Ca2Mg2Cu, slab cut parallel to the (11-20) plane, approximately 8 Å thick, indexed in the ordered unit cell, with Ba on the outermost Ca sites by r²SCAN → E_vac − E_F 2.6 eV
tetragonal LaIrPdGa2 [P4/nmm], (1 0 0) slab, film thickness 6.4 Å by r²SCAN → E_vac − E_F 3.9 eV
trigonal Hf3ZrC2Sn2 [P3m1], (11-20) slab, film thickness 8.3 Å by HSE06 → E_vac − E_F 3.6 eV
tetragonal FePt4Zn [P4/mmm], (1 1 0) slab, film thickness 3.9 Å by PBEsol → E_vac − E_F 5.3 eV
ThN (thorium mononitride), slab cut parallel to the (001) plane, ≈13 Å thick, Th → Zr substitution at the outermost Th sites by r²SCAN → E_vac − E_F 2.7 eV
tetragonal SrIrNiSb2 [P4/nmm], (1 0 0) slab, film thickness 11.4 Å by HSE06 → E_vac − E_F 4.0 eV
rhombohedral RhPt3 [R-3m], (11-20) slab, film thickness 12.4 Å by PBEsol → E_vac − E_F 5.2 eV
hexagonal Zr3Co2PdAl3 [P-62m], (10-10) slab, film thickness 6.0 Å by HSE06 → E_vac − E_F 3.5 eV